Simulation summary

compound  symmetry  system  functional  remark  result
Pt  Fm-3m, No. 225  nitrogen at an interstitial site, at 1 bar N2, assuming no compound formation  r²SCAN  this method missed its lab check on heats of solution; run without spin, though r2SCAN would give the crystal moments  base-10 logarithm of the solid solubility of nitrogen at 100 °C in atoms per matrix atom -31.3; base-10 logarithm of the solid solubility of nitrogen at 400 °C in atoms per matrix atom -19.3; base-10 logarithm of the solid solubility of nitrogen at 800 °C in atoms per matrix atom -13.7
RhAl  Pm-3m  interstitial N, under 1 bar of N2, if no compound forms  PBEsol on rescaled r²SCAN geometries  not checked against measurements  base-10 logarithm of the solid solubility of nitrogen at 100 °C in atoms per matrix atom -40.1; base-10 logarithm of the solid solubility of nitrogen at 400 °C in atoms per matrix atom -24.0; base-10 logarithm of the solid solubility of nitrogen at 800 °C in atoms per matrix atom -16.5
Hf  P63/mmc, No. 194  vacancy-trapped nitrogen, equilibrated vacancies, P_NH3 = P_H2 = 1 bar, provided no compound phase forms  PBEsol on rescaled r²SCAN geometries  not checked against measurements; a site further from the vacancy may bind it more; beyond the dilute limit, so only a formal value  base-10 logarithm of the solid solubility of nitrogen at 100 °C in atoms per matrix atom 6.6; base-10 logarithm of the solid solubility of nitrogen at 400 °C in atoms per matrix atom 4.6; base-10 logarithm of the solid solubility of nitrogen at 800 °C in atoms per matrix atom 3.9
Al  Fm-3m, No. 225  vacancy-trapped nitrogen, equilibrated vacancies, P_NH3 = P_H2 = 1 bar, provided no compound phase forms  r²SCAN+rVV10 on rescaled r²SCAN geometries  not checked against measurements; a site further from the vacancy may bind it more; beyond the dilute limit, so only a formal value  base-10 logarithm of the solid solubility of nitrogen at 800 °C in atoms per matrix atom -0.1